First-principles data

According to LDA, In substituting for Ag (InAg) in AgCuSn (space group F-43m) (1 in 8) has an electronic density of states near the Fermi level (within about 0.4 eV) of 0.366 states/eV per atom.